trigonal Ni2H [#164] by r2SCAN meta-GGA => E_form 0.03 eV per atom [measured: NiH0.5 (alloy): formation enthalpy -2.2 kJ/mol (298 K, calorimetry)]
tetragonal Cd4AsTe2I [#121] by r2SCAN + spin-orbit coupling => valence-band split-off energy 0.59 eV, spin splitting ΔEVB 0.00 meV, conduction-band spin splitting 0.00 meV
trigonal NaTlTeF6 [#163] by HSE06 hybrid DFT => calculated lowest direct bandgap 4.79 eV, calculated SOC-corrected band gap 4.50 eV, calculated Eg^dir (with SOC) 4.52 eV
cubic Ca6Zn2N [#225] by r2SCAN meta-GGA => imaginary part of the interband dielectric function at 3 eV 4.6, imaginary part of the interband dielectric function at 5 eV 4.7
orthorhombic Sr2Ag3Al5 [#72] by r2SCAN meta-GGA => imaginary part of the interband dielectric function at 3 eV 11, imaginary part of the interband dielectric function at 5 eV 3.9
hexagonal KNbSe2 [#194] by r2SCAN meta-GGA => distance between the nearest niobium and selenium atoms 2.64 angstrom, distance between the nearest potassium and selenium atoms 3.21 angstrom
orthorhombic CaMg7Ag5 [#44] by r2SCAN meta-GGA => intensity reflection coefficient at 450 nm 70 %, intensity reflection coefficient at 550 nm 82 %, intensity reflection coefficient at 633 nm 86 %, intensity reflection coefficient at 650 nm 87 %
orthorhombic Ti2Rh3Ir3 [#47] by r2SCAN meta-GGA => imaginary part of the interband dielectric function at 0.5 eV 43, imaginary part of the interband dielectric function at 0.75 eV 32, imaginary part of the interband dielectric function at 1 eV 44, imaginary part of the interband dielectric function at 1.25 eV 44, imaginary part of the interband dielectric function at 1.5 eV 28, imaginary part of the interband dielectric function at 2 eV 43